crystal	space group	system	functional	remark	net magnetic moment of the simulation cell (spin only) [μ_B]	largest single-site spin moment (m$_{max}$) [μ_B]
monoclinic Hf$_{2}$ZrTiO$_{8}$	Pm	neutral interstitial Li (Li$_\text{i}$), 24 atoms per supercell	PBE+U	doubtful	1	0.477